When Pb2ZrNbO6 (space group P4/m, No. 83) is calculated with PBE, the density of states within about 0.4 eV of the Fermi level is 0.321 states/eV per atom. When a substitutional W impurity at the Mo site (WMo) in TaMoS4 (space group P-6m2, No. 187) (1-in-4 replacement) is calculated with r2SCAN+rVV10, the density of states within about 0.4 eV of the Fermi level is 0.320 states/eV per atom. We ran LDA on FeNiSi4 (space group R-3m, No. 166) and found that its density of states within about 0.4 eV of the Fermi level is 0.428 states/eV per atom. We ran LDA on Ga substituting for Li in LiCd (space group Fd-3m) (1 in 16) and found that its density of states within about 0.4 eV of the Fermi level is 0.301 states/eV per atom. When a substitutional Br impurity at the Se site (BrSe) (site 1 of 4) in MoSeTe (space group Pm, No. 6) (1-in-8 replacement) is calculated with rev-vdW-DF2, the density of states within about 0.4 eV of the Fermi level is 0.349 states/eV per atom. When Sb substituting for Sn in VFe2Sn (space group Fm-3m) (25% Sb) is calculated with RPBE (remark: not the ground state; doubtful), the density of states within about 0.4 eV of the Fermi level is 0.995 states/eV per atom, the spin polarisation near the Fermi level is 14.61 %, the net spin moment of the cell is 6.279 μB and the largest spin moment on one atom is 1.217 μB. When ZrCl3 (space group P63/mcm) (under +1.6% of biaxial strain in the (0001) plane) is calculated with rev-vdW-DF2 (remark: doubtful: the k-points may have missed a band edge, or a crossing of bands), the density of states within about 0.4 eV of the Fermi level is 0.506 states/eV per atom. We ran LAK on a neutral Zr vacancy (VZr) in ZrNbC2 (space group R-3m, No. 166) (calculated in a cell of 28 atoms) and found that its density of states within about 0.4 eV of the Fermi level is 0.217 states/eV per atom. We ran PBEsol on a neutral Se interstitial in Sc2ZrAs2Se2 (space group Pmmm) (28-atom cell) and found that its density of states within about 0.4 eV of the Fermi level is 0.296 states/eV per atom. We ran SCAN on TiTaSi2 (space group P-6m2) and found that its density of states within about 0.4 eV of the Fermi level is 0.423 states/eV per atom. We ran PBEsol on Pt7Au (space group Fm-3m, No. 225) and found that its density of states within about 0.4 eV of the Fermi level is 1.267 states/eV per atom. We ran rev-vdW-DF2 on CdGeP2 (space group R3m, No. 160) and found that its density of states within about 0.4 eV of the Fermi level is 0.269 states/eV per atom. We ran optB88-vdW on Mo2Ta2S7Se (space group P3m1) and found that its density of states within about 0.4 eV of the Fermi level is 0.340 states/eV per atom. When a substitutional Al impurity at the Fe site (AlFe) in FeCoB2 (space group Pmn2_1, No. 31) (12.5% Al doping) is calculated with PBEsol, the density of states within about 0.4 eV of the Fermi level is 0.561 states/eV per atom, the spin polarisation near the Fermi level is -24.44 %, the net spin moment of the cell is 3 μB and the largest spin moment on one atom is 1.014 μB. We ran PBEsol on MnCo4Ni3 (space group P-4m2, No. 115) and found that its density of states within about 0.4 eV of the Fermi level is 1.230 states/eV per atom, its spin polarisation near the Fermi level is -38.63 % and its largest spin moment on one atom is 2.858 μB. When Sr2PtAgAs2 (space group P-6m2, No. 187) is calculated with LAK (remark: doubtful: the average over energy may be far from the value at the Fermi level itself, and can even change the other way), the density of states within about 0.4 eV of the Fermi level is 0.297 states/eV per atom. When Li (space group Fm-3m, No. 225) is calculated with PBE+D3(BJ), the density of states within about 0.4 eV of the Fermi level is 0.478 states/eV per atom. When a neutral native Sb interstitial (Sb_i) in Zr4GeSb7 (space group Pm, No. 6) (calculated in a cell of 24 atoms) is calculated with LDA, the density of states within about 0.4 eV of the Fermi level is 0.405 states/eV per atom. When a substitutional Bi impurity at the Nb site (BiNb) in Zr2TaNbN4 (space group Pmm2, No. 25) (1-in-4 replacement) is calculated with r2SCAN, the density of states within about 0.4 eV of the Fermi level is 0.334 states/eV per atom. When famatinite-type Cu3SbSe4 is calculated with PBE, the density of states within about 0.4 eV of the Fermi level is 0.439 states/eV per atom. When C15 MgZn2 is calculated with r2SCAN+rVV10 (remark: doubtful: the k-mesh, or the interpolation on it, may be too coarse), the density of states within about 0.4 eV of the Fermi level is 0.264 states/eV per atom. We ran PBEsol on a substitutional Al impurity at the Be site (AlBe) in Be4NiSi (space group F-43m, No. 216) (1-in-16 replacement) (remark: doubtful) and found that its density of states within about 0.4 eV of the Fermi level is 0.261 states/eV per atom. We ran optB88-vdW on a neutral Li vacancy (VLi) (next to 8 Li) in Li3Ag (space group Fm-3m, No. 225) (calculated in a cell of 32 atoms) and found that its density of states within about 0.4 eV of the Fermi level is 0.349 states/eV per atom. We ran r2SCAN on a substitutional Al impurity at the Zn site (AlZn) (site 1 of 2) in CuZn2GaSe4 (space group R3m, No. 160) (25% Al-doped, at a (0001) biaxial strain of +1% (ordered structure's axes)) and found that its density of states within about 0.4 eV of the Fermi level is 0.302 states/eV per atom. We ran r2SCAN on WMo3Te8 (space group Pm, No. 6) and found that its density of states within about 0.4 eV of the Fermi level is 0.304 states/eV per atom. When Ti5C2N3 (space group C2/m, No. 12) is calculated with r2SCAN, the density of states within about 0.4 eV of the Fermi level is 0.320 states/eV per atom. When a substitutional Sn impurity at the Al site (SnAl) (site 2 of 2) in Al4Zr2C5 (space group R-3m, No. 166) (25% Sn doping) is calculated with WC, the density of states within about 0.4 eV of the Fermi level is 0.110 states/eV per atom. We ran LDA on Pd3BiSbSe2 (space group C2/m, No. 12) and found that its density of states within about 0.4 eV of the Fermi level is 0.346 states/eV per atom. When a neutral As vacancy (VAs) in B8 AlAs (calculated in a cell of 72 atoms) is calculated with PBE (remark: doubtful), the density of states within about 0.4 eV of the Fermi level is 0.175 states/eV per atom. We ran LAK on SrLiSn (space group P6_3/mmc, No. 194) and found that its density of states within about 0.4 eV of the Fermi level is 0.139 states/eV per atom. We ran r2SCAN+SOC on Al4N3P (space group P3m1) and found that its density of states within about 0.4 eV of the Fermi level is 0.038 states/eV per atom. We ran rSCAN on WTiC2 (space group P-6m2) and found that its density of states within about 0.4 eV of the Fermi level is 0.377 states/eV per atom.